{"formula": "Cs3PbHg2F9", "sg": "P-3m1", "xc": "r²SCAN", "average QTAIM atomic volume of Cs [Å3]": 35.0, "average QTAIM atomic volume of Pb [Å3]": 20.2, "average QTAIM atomic volume of Hg [Å3]": 17.8, "average QTAIM atomic volume of F [Å3]": 16.0}
{"formula": "La₆As₂TeS₃", "sg": "No. 12", "xc": "r2SCAN+rVV10", "shear modulus G [GPa]": 42.0, "Young's modulus (Y) [GPa]": 106, "Poisson ratio (ν)": 0.27, "ρ [g/cm^3]": 5.97, "B [GPa]": 76.1, "elastic anisotropy index Aᵁ": 1.7}
{"formula": "K₃VO₃Se", "sg": "No. 11", "xc": "r2SCAN shifted to the HSE06 gap", "direct absorption edge (α = 1 μm⁻¹) [eV]": 4.00, "theoretical absorption onset relative to the band gap [eV]": 0.06, "direct absorption edge (α = 10 μm⁻¹) [eV]": 4.06, "direct optical absorption coefficient α at λ = 589 nm [per μm]": 0.00, "theoretical maximum power conversion efficiency of a 0.5 μm thick solar cell from direct absorption [%]": 0.0}
{"formula": "CsPbInBr4", "sg": "I4mm", "xc": "r2SCAN+rVV10", "formation enthalpy [eV per atom]": -1.17}